Within r²SCAN, Tl3InF6 [Fm-3m] is found to have an average net Bader charge per Tl atom of 0.90 e, an average net Bader charge per In atom of 2.16 e and an average net Bader charge per F atom of -0.81 e.
orthorhombic RbCuSb₂Se₄·H₂O [Pnma, #62] was studied in r²SCAN, where its average net Bader charge per Rb atom equals 0.84 e, its average net Bader charge per Cu atom equals 0.40 e, its average net Bader charge per Sb atom equals 1.00 e, its average net Bader charge per O atom equals -1.22 e, its average net Bader charge per H atom equals 0.57 e and its average net Bader charge per Se atom equals -0.79 e.
Within r²SCAN, cubic Ca1 Pt4 Si12 [Im3̄, #204] is found to have an average net Bader charge per Ca atom of 1.45 e, an average net Bader charge per Pt atom of -1.77 e and an average net Bader charge per Si atom of 0.47 e.
monoclinic I6 Pb1 Sr2 [C2/m, #12] was studied in r2SCAN+rVV10, where its average net Bader charge per Sr atom equals 1.54 e, its average net Bader charge per Pb atom equals 1.01 e and its average net Bader charge per I atom equals -0.68 e.